VWO$_{5}$ in Pmm2, #25 (+4.5% biaxial (001) strain at constant perpendicular cell length) was studied in DFT-PBE, where its density of states within about 0.4 eV of the Fermi energy equals 0.272 states/eV per atom, its spin polarisation in the vicinity of the Fermi level equals 30.71 %, its largest on-site spin moment equals 0.666 μ_B, its energy relative to the unstrained structure equals 66.08 meV/atom and its direction-averaged in-plane stress σ$_{ip}$ (positive for tension) equals 16.34 GPa.